Simulation summary

Task: estimate the r2SCAN+rVV10 result for a (0 0 1)-oriented Pd2PtLa2 surface in No. 71 (film thickness 4.0 Å).
Answer: DOS near EF (about ±0.2 eV) 0.992 states/eV per atom

Task: estimate the EV93 result for InCu5 in No. 65.
Answer: DOS near EF (about ±0.2 eV) 0.315 states/eV per atom

Q: What does HSE06 give for PtCaP in No. 194?
A: The DOS near EF (about ±0.2 eV) is 0.383 states/eV per atom.

Task: estimate the r2SCAN result for a (1 0 0)-oriented NbRbCs2OF5 surface in No. 107 (film thickness 6.6 Å) (remark: doubtful: the average over energy may be far from the value at the Fermi level itself, and can even change the other way).
Answer: DOS near EF (about ±0.2 eV) 0.747 states/eV per atom